Calculated properties

r²SCAN run on normal spinel magnesium aluminum oxide, substitutional niobium impurity at the aluminum site (NbAl) (remark: the spin is unsure) finished: local moment on the Nb atom (charge -1, in its PAW sphere) = 2.06 μB
r²SCAN run on YAG (yttrium aluminum garnet), substitutional niobium impurity at the yttrium site (NbY) (remark: the spin is unsure) finished: local moment on the Nb atom (charge -1, in its PAW sphere) = 0.87 μB
r²SCAN+rVV10 run on α-arsenic(III) selenide, substitutional niobium impurity at the arsenic site (NbAs), site 4e (3 × Se, mean bond length 2.43 Å) (remark: the spin is unsure) finished: local moment on the Nb atom (charge 0, in its PAW sphere) = 1.23 μB, local moment on the Nb atom (charge -1, in its PAW sphere) = 0.18 μB